DFT results

Formula	Space group	Theory	Average volume per atom [Å3/atom]
Sr3MgZrO6	R-3c	DFT (r2SCAN)	14.6
Ni2In2Ga	P-3m1	DFT (r2SCAN)	16.2